Calculated properties

rev-vdW-DF2 gives SiH4* → SiH3* + H* on Ru(10-15) already carrying 5.9 × 10¹⁴ Si adatoms/cm² (lateral cell area: 1.35 nm²) (remark: this method missed its lab check on clean surfaces' barriers; no saddle was found on the path) an energy of the highest point on the proposed reaction path with respect to the isolated adsorbed products of 1.10 eV and an Ea,app along the proposed path (gas-phase reactant as reference) of -1.93 eV.
RPBE//rev-vdW-DF2 predicts that dissociation of adsorbed SiH3Cl into SiH2Cl* and H* on Si-terminated NbSi2(10-12) bearing 7.8 CH3O per nm² (lateral cell area: 1.53 nm²) (remark: the surface itself rearranges; the layer rearranges into a higher form than its reference, and a lower one may exist; the barrier may be far too high, as the top wasn't joined to the reactant; no saddle, as the path falls straight to the products) has an energy of the highest point on the proposed reaction path with respect to the isolated adsorbed products of 0.80 eV and an Ea,app along the proposed path (gas-phase reactant as reference) of 1.94 eV.